Crystal & Symmetry & Functional & Remark & Formation energy [eV/atom] & measured \\
\hline
Ga7YN8 & Cmmm, No. 65 & PBE & doubtful: it includes the strain energy of another functional's geometry & -0.35 & - \\
InBiSe2Te & R3m, No. 160 & PBEsol+D3 & - & -0.38 & - \\
RuHfSe4 & P4/mmm, No. 123 & SevenNet-0 (machine-learned potential) & - & -0.54 & - \\
NiPt3GeSi3 & Pm, No. 6 & MACE-MPA-0 (machine-learned potential) & - & -0.58 & - \\
NbReSn2S8 & Pmm2 & PBE+D3(BJ) & - & -0.46 & - \\
WSnCu2O6 & R-3, No. 148 & r2SCAN & - & -1.54 & - \\
Sc3In5N8 & P-4, No. 81 & LDA & doubtful: it includes the strain energy of another functional's geometry & -1.01 & - \\
ZrWO5 & I4mm & PBEsol & - & -2.59 & - \\
Mn3Ge & P6_3/mmc, No. 194 & PET-OMat-S (machine-learned potential) & - & -0.10 & - \\
Fe3Mn & C2/m, No. 12 & MACE-MPA-0 (machine-learned potential) & - & 0.06 & - \\
beta-divanadium nitride & - & PBEsol & - & -1.14 & formation enthalpy -264.5 kJ/mol, or -0.9138 eV/atom (298 K) \\
In5P2Sb3 & I-4m2 & SevenNet-0 (machine-learned potential) & - & -0.12 & - \\
Al3N2P & Imm2, No. 44 & LDA & - & -1.17 & - \\
MgMnTe2 & P-4m2 & PBEsol & not the ground state & -0.35 & - \\
Zr2NSe & P4/mmm, No. 123 & PBE & - & -0.82 & - \\
SnHfLaKO6 & F-43m, No. 216 & MACE-MPA-0 (machine-learned potential) & - & -2.79 & - \\
Ni2CoSi6 & P-3m1, No. 164 & PBE & - & -0.42 & - \\
V4TaSi3 & I4/mcm, No. 140 & revTPSS & - & -0.58 & - \\
VHI & P6_3/mmc, No. 194 & LDA & - & 0.12 & - \\
Ti2ZrHfO8 & Pm, No. 6 & SevenNet-0 (machine-learned potential) & - & -3.20 & - \\
SnTiSr2O6 & P4/mmm, No. 123 & PBEsol & doubtful: it includes the strain energy of another functional's geometry & -2.75 & - \\
MoTiCN & R3m, No. 160 & SevenNet-0 (machine-learned potential) & - & -0.82 & - \\
CaSrK5P3 & I-4m2, No. 119 & SCAN & doubtful: it includes the strain energy of another functional's geometry & -0.65 & - \\
Lu4Fe13C4 & Cmmm & PBE & - & -0.09 & - \\